{"formula": "Na2LiPSe4", "sg": "I-4", "case": "(100) surface, 10.7 Å film", "xc": "HSE06", "surface energy [J/m²]": 0.19}
{"formula": "plutonium trichloride(0001) slab", "sg": "P6₃/m", "case": "6.2 Å film", "xc": "CHGNet 0.3.0 (machine-learned potential)", "surface energy [J/m²]": 0.19}
{"formula": "MgTiAu4", "sg": "Cmmm", "case": "(010) surface, 4.3 Å film", "xc": "MACE-MPA-0 (machine-learned potential)", "surface energy [J/m²]": 1.04}
{"formula": "GaZnTiZr(100) slab", "sg": "I4̄m2", "case": "6.2 Å film", "xc": "r²SCAN+D3(BJ)-ATM", "surface energy [J/m²]": 1.90}
{"formula": "CuAu(110) slab", "sg": "Pm3̄m", "case": "6.5 Å film", "xc": "HSE06", "remark": "doubtful: it includes the strain energy of another functional's geometry", "surface energy [J/m²]": 1.04}
{"formula": "GaTlO₂(010) slab", "sg": "Ima2", "case": "4.0 Å film", "xc": "PBEsol", "surface energy [J/m²]": 0.82}
{"formula": "Ru₂MgGe₂(100) slab", "sg": "I4/mmm", "case": "8.4 Å film", "xc": "r²SCAN+SOC", "remark": "doubtful: it includes the strain energy of another functional's geometry", "surface energy [J/m²]": 1.77}
{"formula": "Sn₃As₂S₆(101̄1) slab", "sg": "P3̄", "case": "8.8 Å film", "xc": "HSE06", "surface energy [J/m²]": 0.02}
{"formula": "Pd₂MgCa₂(100) slab", "sg": "Immm", "case": "4.3 Å film", "xc": "r2SCAN", "surface energy [J/m²]": 0.86}
{"formula": "Ta3Ga2N", "sg": "P4132", "case": "(001) surface, 3.5 Å film", "xc": "r²SCAN+rVV10", "surface energy [J/m²]": 2.74}
{"formula": "Ta6Mo", "sg": "R-3", "case": "(10-10) surface, 10.5 Å film", "xc": "HISS", "remark": "doubtful: it includes the strain energy of another functional's geometry", "surface energy [J/m²]": 3.15}
{"formula": "Ag₂S₃(100) slab", "sg": "Fdd2", "case": "6.0 Å film", "xc": "r2SCAN", "surface energy [J/m²]": 0.42}
{"formula": "VTaHfC₂(112̄0) slab", "sg": "R3m", "case": "7.8 Å film", "xc": "HSE03", "remark": "doubtful: it includes the strain energy of another functional's geometry", "surface energy [J/m²]": 3.19}
{"formula": "Cs2VF4", "sg": "I4/mmm", "case": "(001) surface, 7.3 Å film", "xc": "r²SCAN+D3(BJ)-ATM", "remark": "not the ground state", "surface energy [J/m²]": 0.18}
{"formula": "Zn₅Cu₄Ba₂(100) slab", "sg": "C2/m", "case": "15.3 Å film", "xc": "SevenNet-l3i5 (machine-learned potential)", "surface energy [J/m²]": 0.78}
{"formula": "MoTa₂Ti₆(112̄0) slab", "sg": "P3̄", "case": "15.7 Å film", "xc": "SevenNet-l3i5 (machine-learned potential)", "remark": "doubtful", "surface energy [J/m²]": 1.60}
{"formula": "TaNbSn", "sg": "I4mm", "case": "(100) surface, 7.0 Å film", "xc": "HISS+SOC", "remark": "doubtful: it includes the strain energy of another functional's geometry", "surface energy [J/m²]": 2.50}
{"formula": "InAlSb2", "sg": "Cm", "case": "(010) surface, 8.4 Å film", "xc": "r²SCAN+D3(BJ)", "remark": "doubtful: it includes the strain energy of another functional's geometry", "surface energy [J/m²]": 0.54}
{"formula": "Ba2AuO2I", "sg": "R-3m", "case": "(11-20) surface, 8.7 Å film", "xc": "BEEF-vdW", "surface energy [J/m²]": 0.42}
{"formula": "TiPdSi", "sg": "Pnma", "case": "(001) surface, 3.7 Å film", "xc": "r²SCAN+D3(BJ)", "surface energy [J/m²]": 2.60}
{"formula": "LiBa2AlS4", "sg": "P21/m", "case": "(001) surface, 15.6 Å film", "xc": "PBEsol", "surface energy [J/m²]": 0.55}
{"formula": "Ni₂CoMo₂Si₄(101̄0) slab", "sg": "P3̄m1", "case": "6.5 Å film", "xc": "SG4", "remark": "doubtful: it includes the strain energy of another functional's geometry", "surface energy [J/m²]": 2.14}
{"formula": "Sn₃Y₄La₂O₂(101) slab", "sg": "I4/mmm", "case": "9.1 Å film", "xc": "PBEsol", "surface energy [J/m²]": 1.04}
{"formula": "Zr2RuGa3", "sg": "P63/mmc", "case": "(10-10) surface, 9.0 Å film", "xc": "HSE06", "remark": "doubtful: it includes the strain energy of another functional's geometry", "surface energy [J/m²]": 1.63}
{"formula": "LaNiSnSi", "sg": "Cmcm", "case": "(001) surface, 8.6 Å film", "xc": "PBEsol", "surface energy [J/m²]": 1.15}
{"formula": "CuNiPd(110) slab", "sg": "I4mm", "case": "9.4 Å film", "xc": "vdW-DF-cx", "remark": "doubtful: it includes the strain energy of another functional's geometry", "surface energy [J/m²]": 2.35}
{"formula": "ordered Sr₀.₂Ca₀.₈S(100) slab", "sg": "C2/m", "case": "5.8 Å film", "xc": "PBEsol", "surface energy [J/m²]": 1.35}
{"formula": "ZnCuSrGe₂(100) slab", "sg": "P4/nmm", "case": "4.3 Å film", "xc": "MACE-MPA-0 (machine-learned potential)", "surface energy [J/m²]": 0.72}
{"formula": "CuSr₂(010) slab", "sg": "C2/m", "case": "6.4 Å film", "xc": "SevenNet-l3i5 (machine-learned potential)", "surface energy [J/m²]": 0.30}
{"formula": "PdCo₂Ti₂(101) slab", "sg": "P4/mbm", "case": "9.3 Å film", "xc": "PBEsol", "surface energy [J/m²]": 2.38}
{"formula": "AgCaGe₂(010) slab", "sg": "P2₁/m", "case": "8.5 Å film", "xc": "PET-OMat-S (machine-learned potential)", "surface energy [J/m²]": 0.64}
{"formula": "CaPtGa2", "sg": "Cmcm", "case": "(010) surface, 10.1 Å film", "xc": "HSE06", "remark": "doubtful: it includes the strain energy of another functional's geometry", "surface energy [J/m²]": 0.85}